We ran DFT-LDA on hexagonal lanthanum oxysulfide (+2.4% biaxial strain parallel to (0001)) and found that its calculated bandgap is 2.88 eV.

When α-Zr (P63/mmc) (+2% biaxial strain in the (0001) plane) is calculated with DFT (PBE), the ab-plane ρ × λ is 15.61 10⁻¹⁶ Ω m², the ρλ along the c-axis is 12.11 10⁻¹⁶ Ω m², the E_strained − E_unstrained is 8.732 meV per atom and the mean in-plane stress (negative in compression) is 2.893 GPa.

When TlGaPAs (R3m) is calculated with DFT-LDA (remark: without LO-TO splitting), the highest-frequency Γ mode without LO–TO splitting is 347 cm^-1.

When Ga₃BP₄ (P4̄3m) is calculated with DFT (PBE), the effective mass of electrons is 0.28 m_e.